Computed values

Compound; System; Functional; Remark; Result
hexagonal La₂O₃; point defect Mn_La, charge -1, spin 5/2, about C3v symmetry, nucleus: O with 1 Mn at 2.08 Å and 3 La at 2.41 to 2.48 Å, 2.08 Å from the atom with the most spin, mean of 3 alike; DFT-HSE06; -; "¹⁷O isotropic hyperfine coupling constant -4.14 MHz; anisotropic part b of the ¹⁷O hyperfine interaction (A∥ = a_iso + 2b) 0.40 MHz; CQ(¹⁷O) -1.53 MHz; asymmetry parameter η 0.59; Voronoi spin population of the atom 0.064 electrons; s-orbital spin population in the atom's PAW sphere 0.002 electrons"
Si(100)-(2×1), with one F on each dimer atom; "F atom (in C4F5; bonded to C; F-C 1.31 Å; one of 4 alike) of reacted hexafluorobutadiene (split into C4F5 (on Si) and F (on Si)), coverage 0.85 per nm²"; HSE06 ΔSCF on r2SCAN+rVV10 geometries; "not checked against measurements; other products may be lower"; gas-phase-referenced F 1s CLS (C₄F₆, F bonded to C, F–C 1.31 Å) -0.90 eV
gas-phase protolysis TaH3Cp2 + CH3SH → TaH2(CH3S)Cp2 + H2; -; transition-state theory with Eckart tunneling on PBE0-D3(BJ)//ωB97X-D3(BJ); the same calculation in ωB97M-V missed its lab check on rates; "log10(k∞/cm³ molecule⁻¹ s⁻¹) at 100 °C -30.7; log10(k∞/cm³ molecule⁻¹ s⁻¹) at 200 °C -27.2; log10(k∞/cm³ molecule⁻¹ s⁻¹) at 300 °C -24.9; log10(k∞/cm³ molecule⁻¹ s⁻¹) at 400 °C -23.3"
ferroelectric orthorhombic HfO₂; nearest-neighbor Ti_Hf–Sc_Hf pair, charge 0, spin 1/2, about C1 symmetry, nucleus: O with 1 Ti at 2.03 Å and 2 Hf at 2.08 to 2.16 Å, 2.56 Å from the atom with the most spin; DFT-HSE06; "a lower, rearranged state exists; the electron may be partly the host's own"; integrated p spin density inside the atomic PAW sphere 0.057 electrons
low-density amorphous InGaZnO₄ (4.75 g/cm³); "O atom (bonded to 1 In, 1 Ga and 1 Zn; 3.28 Å from the defect) at an O vacancy holding two H (charge 0; as two H on metals; the missing O was bonded to 2 In, 1 Ga and 1 Zn; nearest metals In at 2.0 Å, Ga at 2.3 Å, Zn at 2.6 Å, In at 2.6 Å and Zn at 3.5 Å)"; DFT-r2SCAN; "such values missed their lab check; a learned potential made the glass; includes a lasting rearrangement of the glass"; "NQCC C_Q for ¹⁷O 5.71 MHz; electric field gradient asymmetry parameter 0.23"
amorphous In-Ga-Zn-O (In:Ga:Zn = 3:2:1); Zn atom (bonded to 4 O at 1.88 to 2.08 Å), quenched sample no. 7, free of defects; r2SCAN with semicore states; "such values missed their lab check; a learned potential made the glass"; ⁶⁷Zn quadrupolar coupling constant C_Q -24.3 MHz
interstitial H near the interface of SiO2 on relaxed Si0.75Ge0.25(001); 5.8 Å deep in the amorphous SiO₂ measured from interface #2, number of bonds: 1 to O for charge +1 e, 1 to Si for charge -1 e; DFT-r2SCAN; "one site in one model; shallow levels aren't counted; its depth differs with its charge"; "q(EF = E_VBM), Si₀.₇₅Ge₀.₂₅ 1 e; equilibrium charge state with EF at the conduction band edge of Si₀.₇₅Ge₀.₂₅ -1 e"
amorphous In-Ga-Zn-O (In:Ga:Zn = 1:4:1); "In atom (neighbours O at 2.13, 2.16, 2.20, 2.21, 2.21 and 2.25 Å; nearest metal Zn at 3.03 Å; 6.15 Å from the defect) at an O vacancy holding one H (charge 0; as H on metal; the missing O was bonded to 1 In and 2 Ga; nearest metals Ga at 1.7 Å, Ga at 2.1 Å, In at 3.0 Å, Ga at 3.2 Å and Ga at 3.3 Å)"; HSE06 on r2SCAN geometries; "not checked against measurements; a learned potential made the glass; it may ionize in a larger cell; this method's Ga and In couplings were 30 to 70% too small in two measured radicals; the isotropic part lacks core polarization; this form is never the stable one in HSE06"; "¹¹⁵In Fermi contact hyperfine coupling 97.0 MHz; smallest-magnitude eigenvalue of the In-115 hyperfine matrix 96.0 MHz; ¹¹⁵In hyperfine coupling tensor principal component (intermediate in magnitude) 96.0 MHz; principal ¹¹⁵In hyperfine coupling constant of greatest magnitude 99.0 MHz"